Computed values

Crystal	Symmetry	Case	Theory	Remark	Result
amorphous phase of In-Ga-Zn-O with 2:3:1 cation stoichiometry	-	In atom (neighbours O at 2.14, 2.14, 2.14, 2.22, 2.24 and 2.32 Å; nearest metal Zn at 3.17 Å; 4.65 Å from the defect) at an O vacancy (charge +1; the missing O was bonded to 1 In, 1 Ga and 1 Zn; nearest metals Ga at 1.7 Å, Zn at 2.0 Å, In at 2.1 Å, In at 3.2 Å and Zn at 3.5 Å)	HSE06 on r²SCAN geometries	not checked against measurements; a learned potential made the glass; this method's Ga and In couplings were 30 to 70% too small in two measured radicals; the isotropic part lacks core polarization; this form is never the stable one in HSE06	Fermi contact term for ¹¹⁵In 52.7 MHz; ¹¹⁵In A-tensor principal value (smallest by absolute value) 51.5 MHz; ¹¹⁵In hyperfine coupling tensor principal component (intermediate in magnitude) 51.6 MHz; ¹¹⁵In A-tensor principal value (largest by absolute value) 55.0 MHz
cyclic surface species [CH(SiI)CHCHCHCH] on the Si termination of CoSi$_{2}$(111)	-	-	RPBE//rev-vdW-DF2	the same calculation in rev-vdW-DF2 missed its lab check	E$_{f}$ (vs. HI(g), SiH$_{4}$(g), CH$_{4}$(g), H$_{2}$(g)) 6.03 eV
the gas-phase abstraction TaCl5 + H → TaCl4 + HCl	-	-	ωB97X-D3(BJ)	-	net atomic charge of Ta in the first product by Hirshfeld partitioning 0.54 e; length of the newly formed H–Cl bond in the second product 1.28 Å; BO_Mayer(H–Cl) of the new bond in product 2 0.99
reaction [Pb(H$_{2}$PO$_{4}$)(H$_{2}$O)$_{4}$]⁺ ⇌ [Pb(HPO$_{4}$)(H$_{2}$O)$_{3}$] + H$_{2}$O + H⁺ in aqueous solution	-	ligand, in any protonation state: phosphate	PBE0-D3(BJ)/SMD//B3LYP-D4 with 12 explicit outer waters	the same calculation in ωB97M-V/SMD missed its lab check; the method's mean absolute error on like measurements is 2.2 log units	pK_a at 25 °C 1.1
gaseous MoCp(OH)2	-	name: (cyclopentadienyl)dihydroxomolybdenum	binary-encounter-Bethe (BEB) theory on Hartree-Fock orbitals with an ωB97M-V threshold	not checked against measurements; Hartree-Fock's electronic state may differ from DFT's; a ground state's spin is unsure	rate coefficient for ionization by electron impact (Maxwell–Boltzmann distribution, k_BT_e = 2 eV) 9.5e-16 m³/s; rate coefficient for ionization by electron impact (Maxwell–Boltzmann distribution, k_BT_e = 3 eV) 5.4e-15 m³/s; rate coefficient for ionization by electron impact (Maxwell–Boltzmann distribution, k_BT_e = 5 eV) 2.8e-14 m³/s; rate coefficient for ionization by electron impact (Maxwell–Boltzmann distribution, k_BT_e = 10 eV) 1.3e-13 m³/s
yttrium-doped tetragonal Hf$_{0.5}$Zr$_{0.5}$O$_{2}$ (space group P42/nmc) with Y on 6.25% of its cation sites and compensating vacancies on 1.56% of its O sites	-	ε$_{xx}$ = ε$_{yy}$ = -2% referred to the polar phase's (001) plane, this phase's own lowest-energy orientation, one SQS realization, Hf$_{15}$Zr$_{15}$Y$_{2}$O$_{63}$	r²SCAN+rVV10	-	volume per cation site 32.76 Å3; average biaxial film stress σ$_{f}$ (compressive negative) -6.8 GPa
hydroxylated m-HfO$_{2}$(-111) slab with 2.3 singly coordinated and 2.3 bridge-bonded OH groups per nm² of surface	-	C atom (in C13H17HfO; bonded to 3 H and C; one of 2 alike) of the adsorbed product of the step O-H* + Hf(MeCp)2Me(OMe) → O-Hf(MeCp)2(OMe)* + CH4, 0.76 nm⁻² coverage	HSE06 ΔSCF on r²SCAN+rVV10 geometries	not checked against measurements; the product may have lower forms	core-level C 1s binding-energy shift (relative to C bonded to 3 H and C in gaseous Hf(MeCp)2Me(OMe)) -0.16 eV
hexagonal Lu$_{5}$In$_{3}$	P6$_{3}$/mcm	cell and coordinates from the r²SCAN meta-GGA	PBEsol + Boltzmann transport with a constant relaxation time	the same calculation in r2SCAN missed its lab check on Hall coefficients for a constant mean free path; a lower, magnetic state may exist; a component's sign depends on the scattering that is assumed	ordinary R$_{H}$ (B ∥ a, B → 0, 295 K) -3.16 ×10⁻¹⁰ m³/C; ordinary Hall resistivity per unit field ρ$_{H}$/B at 295 K for weak B along c (negative for electron-like conduction) 8.96 ×10⁻¹⁰ m³/C; low-field ordinary Hall constant at 295 K, averaged over field directions (positive if hole-like) 0.882 ×10⁻¹⁰ m³/C
overall reaction MoCl$_{4}$(g) + (4/3) (CH$_{3}$)$_{3}$CNH$_{2}$(g) → Mo(s) + (4/3) CH$_{3}$C(CH$_{2}$)CH$_{3}$(g) + (2/3) N$_{2}$(g) + 4 HCl(g)	-	-	optB88-vdW//rev-vdW-DF2	this method missed its lab check, putting depositions too far uphill	ΔE$_{rxn}$ (electronic) 2.72 eV; reaction Gibbs energy at 200 °C with all gaseous species at partial pressures of 1 bar -0.16 eV; reaction Gibbs energy at 300 °C with all gaseous species at partial pressures of 1 bar -0.65 eV; reaction Gibbs energy at 400 °C with all gaseous species at partial pressures of 1 bar -1.14 eV
gas-phase reaction Al(CH3CH(CH3)O)Cl2 → Al(CH3CHO)Cl2 + CH3	-	-	r²SCAN-D4//PBE0-D3(BJ)	not checked against measurements	reaction enthalpy at 298 K 326.2 kJ mol⁻¹
Ta-doped InGaZnO$_{4}$ (R3m, 25% of Ga sites substituted, 3.1×10²¹ cm⁻³)	-	crystal with separate Ga and Zn layers, neutral dopants in a periodic supercell, undoped r2SCAN lattice parameters, without SOC	HSE06 on r²SCAN geometries	not checked against measurements; dopant states pin the Fermi level, so the carrier count is an estimate	VBM energy of the doped crystal relative to the pristine VBM, after alignment at the host cores -0.236 eV; remaining spectral weight at the top of the valence band 88 %; Ta-projected weight of the valence-band edge 0.7 %; E$_{v}$(minority spin) − E$_{v}$(majority spin) 0.004 eV; change in CBM energy due to doping, with the host atom cores as reference -0.435 eV; spectral weight P$_{Km}$(k) of the conduction band edge state 96 %
isolated system of one neutral potassium atom and one neutral manganese atom	-	lowest state found, referenced to the free atoms	scalar-relativistic ωB97M-V	not checked against measurements	E$_{int}$ at R = 1.8 Å 4.511 eV; E$_{int}$ at R = 2 Å 2.790 eV; E$_{int}$ at R = 2.2 Å 1.833 eV; E$_{int}$ at R = 2.4 Å 1.255 eV; E$_{int}$ at R = 2.6 Å 0.908 eV; E$_{int}$ at R = 2.8 Å 0.545 eV
isolated system of one neutral titanium atom and one neutral lutetium atom	-	lowest state found, referenced to the free atoms	scalar-relativistic LDA	not checked against measurements	E$_{int}$ at R = 2.2 Å -2.257 eV
OH/H-terminated Si$_{0.5}$Ge$_{0.5}$(100) (OH on Si and H on Ge in each dimer, alternating sides of the row)	-	etch step (*Ge)(*GeH)(*Si)Si(OH) + HF(g) + HF(g) → (*Ge)(*GeH)SiF(OH) + *SiH + HF(g) (HF breaking the Si-Si back bond, with a second HF as the proton's relay), reactant geometry at Si: r(Si–O) = 1.66, r(Si–Si) = 2.36, r(Si–Ge) = 2.40 and 2.47 Å, scissile bond 2.36 Å, A$_{cell}$ = 1.22 nm²	r²SCAN+rVV10	one random arrangement of the alloy	ZPE correction to the activation energy from the adsorbed state -0.17 eV; transition-state ZPVE relative to that of the separated reactants 0.00 eV; ZPE contribution to E$_{coads}$ of both molecules before reaction 0.17 eV; ZPE correction to the reaction energy (separated reactants → separated products) 0.03 eV
dissociation of adsorbed SiF$_{3}$N(CH$_{3}$)$_{2}$ into adsorbed SiF$_{2}$N(CH$_{3}$)$_{2}$ and an adsorbed F atom on Si-terminated PtSi(011) (axes b < a < c)	-	-	harmonic transition-state theory on RPBE//rev-vdW-DF2	the reactant is unbound in this method, so this means little	log10(k$_{f}$/s⁻¹) at 200 °C 6.3; log10(k$_{f}$/s⁻¹) at 300 °C 7.3; log10(k$_{f}$/s⁻¹) at 400 °C 8.1
amorphous phase of In-Ga-Zn-O with 1:2:1 cation stoichiometry	-	Ga atom (bonded to 4 O; 3.56 Å from the defect) at interstitial H (charge -1; as a hydroxyl; nearest metals Zn at 2.3 Å, Ga at 2.4 Å, Zn at 2.9 Å, In at 2.9 Å and Ga at 3.0 Å)	DFT (r2SCAN)	such values missed their lab check; a learned potential made the glass; metals trap two of the electrons, and in HSE06 such forms are almost never as stable as charge +1; includes a lasting rearrangement of the glass	C_Q (e²qQ/h) of ⁷¹Ga 12.7 MHz; EFG asymmetry parameter η 0.86
sphalerite-type ZnS(110) with a 2:1 mix of molecular and dissociated (SH + H) H$_{2}$S, totaling one molecule per surface Zn	-	band of the rock of SH2 bonded to Zn (mixed with the wag of SH2 bonded to Zn; the higher in wavenumber of 2 such; one mode per cell), 1.2 nm² per periodic cell	rev-vdW-DF2	-	harmonic frequency 657 1/cm
amorphous SiO$_{2}$ with 4.1 OH per 100 Å² of surface	-	reaction [C7H17NO2Si]H* + Ru(EtCp)2 → [C7H17NO2Si]Ru(EtCp)* + EtCpH (Ru(EtCp)2 = bis(ethylcyclopentadienyl)ruthenium) at a full inhibitor layer of (3-aminopropyl)triethoxysilane (bound by APTES + H* → SiC7H18NO2* + C2H6O; 1.4 per nm²), less one molecule per cell,, in-plane cell area 1.45 nm²	rev-vdW-DF2//r²SCAN+rVV10	not checked against measurements; one patch of a glass that a learned potential made; other bonds change too; the separated products may be too high; the slab has a lower form	ΔE$_{rxn}$ (separated reactants → separated products) 2.67 eV
Si on Al's site in a stack of amorphous Al$_{2}$O$_{3}$ between Ru(0001) electrodes	-	d = 2.4 Å from the electrode's outermost plane, interface 1, 3 O + 2 Ru coordination, 10.5×10¹³ cm^-2	LAK	one site in one model	Bader electrons gained by the electrode from the defect -0.27; silicon Bader charge 2.10 e
gas-phase dissociative ionization e⁻ + AlMe2(SH) → AlMe2⁺ + SH + 2 e⁻	-	-	r²SCAN-D4//ωB97X-D3(BJ)	not checked against measurements	thermochemical threshold at 0 K 10.34 eV
gaseous ScCl2(SH)⁻	-	doublet, anion of: dichloro(sulfanyl)scandium	ωB97X-D3(BJ)	-	zero-point vibrational energy 0.282 eV; harmonic frequency of the softest vibrational mode 72 1/cm; highest ν$_{harm}$ 2724 1/cm
wurtzite AlN alloyed with In and Y at 16.7% and 16.7% of the cation sites, respectively	-	zero pressure, one Al$_{32}$In$_{8}$Y$_{8}$N$_{48}$ SQS, single-domain state	DFT (r2SCAN)	the same calculation in r2SCAN+rVV10 missed its lab check	d$_{33}$ 9.1 pm/V; d$_{31}$ -4.0 pm/V; d$_{15}$ -4.9 pm/V; piezoelectric strain coefficient d33,f of a laterally clamped film, along c 5.83 pm/V
H atom transfer from adsorbed CH$_{3}$CH(CH$_{2}$)CH$_{3}$ to the Al-terminated θ-CuAl$_{2}$(001) surface, leaving CH$_{3}$C(CH$_{2}$)CH$_{3}$*	-	-	optB88-vdW//rev-vdW-DF2	not checked against measurements	reaction energy for separately adsorbed reactants and products 0.22 eV
bare β-Si3N4(0001)	-	etch step *NH + HBr(g) → Br (on 1 Si) + *NH-H (HBr splitting its H-Br bond; once the site has reacted with 1 HBr), 1.50 nm² cell	RPBE//r²SCAN+rVV10	not checked against measurements; the surface is metastable, as it has a lower form	energy barrier from the adsorbed reactants to the transition state 0.10 eV; TS energy relative to isolated reactants -0.12 eV; E$_{a}$,rev 1.15 eV